LaRh (Cmcm) | DFT (PBE) | average volume per atom 23.9 Å3/atom